Calculated properties

Formula & Symmetry & Theory & Remark & Result \\
\hline
Pt$_2$GaSi$_2$ & P6$_3$/mmc & DFT (r2SCAN) & - & modulus of elasticity in shear 51 GPa; elastic modulus 139 GPa \\
MgIn$_2$SnN$_4$ & I$\bar{4}$2m & DFT (r2SCAN) & - & ionisation energy of a hydrogen-like donor 10.1 meV; donor Bohr radius 61.5 Å; total (electronic + ionic) dielectric constant ε$_0$ for screening of a point charge 11.6 \\
Ca8In3 & P-1 & DFT (r2SCAN) & the magnetic order is undecided & net spin moment 0.1 μB per atom \\
Cu13Ga2 & P-1 & DFT (r2SCAN) & - & mean atomic volume 12 Å^3/atom \\
YAlO3 & Pnma & hybrid DFT (HSE06) & - & HSE06 Fermi surface complexity factor for electrons 2.3; m$_e$* (HSE06, lightest direction) 1.06 m₀; maximum eigenvalue of the electron effective mass tensor at the HSE06 level 4.32 m₀; HSE06 minimum direct CB1–CB2 splitting near the CBM 0.14 eV; assured electron complexity factor (HSE06) 2.3; assured electron DOS mass m$_{de}$ calculated with the HSE06 hybrid functional 3.33 m₀ \\
Fe$_4$CoB$_2$P & I4/mcm & DFT (r2SCAN) & - & density 7.35 g/cc; signed distance to the hull of all other phases (positive above) 59 meV atom⁻¹; cohesion energy 5.16 eV atom⁻¹; DOS at E$_F$ 0.79 per eV per atom \\
Pd$_{14}$AgSb & I4/mmm & DFT (r2SCAN) & - & modulus of elasticity in shear 41 GPa; elastic modulus 115 GPa \\
Zn$_2$Ni$_{11}$O$_{13}$ & Immm & r²SCAN+U & - & mean atomic volume 9 Å^3/atom \\
ZnInAsSe & I212121 & DFT (r2SCAN) & - & E$_f$ -0.6 eV atom⁻¹ \\
La$_3$Pt$_4$In$_7$ & C2/m & r²SCAN+rVV10 & - & modulus of elasticity in shear 30 GPa; elastic modulus 82 GPa \\
Ruddlesden-Popper Sr$_3$Hf$_2$O$_7$ & Cmc2$_1$ & hybrid DFT (HSE06) & - & calculated min. direct gap 5.84 eV \\
Fe$_3$Al$_2$ & Fdd2 & DFT (r2SCAN) & - & site magnetic moment (max.) 2.60 Bohr magnetons; magnetization 1.34 T; modulus of the electron spin polarization P(E$_F$) 58 %; energy by which FM order is favored over the best competing order 70 meV per magnetic atom \\